First-principles data

At the r2SCAN level, Mg3ZnO4 [I4/mmm] shows a p-type doping limit above the VBM of -0.25 eV and an n-type doping limit (E_CBM − E_F) of 0.95 eV.

According to r2SCAN, argutite (GeO2) has a p-type doping limit above the VBM of 0.46 eV and an n-type doping limit (E_CBM − E_F) of -1.21 eV.